When the Ca–Nb complex (Ca_Hf–Nb_Hf) in m-hafnia (charge -2, spin 1/2, about C1 symmetry, nucleus: Hf with 7 O at 2.06 to 2.26 Å, 3.44 Å from the atom with the most spin) is calculated with r2SCAN on HSE06 geometries (remark: hardly checked against measurements for such a metal; the isotropic part lacks core polarization), the ¹⁷⁷Hf Fermi contact hyperfine interaction is 8.38 MHz and the dipolar ¹⁷⁷Hf hyperfine coupling constant T (A∥ = a_iso + 2T) is -0.19 MHz.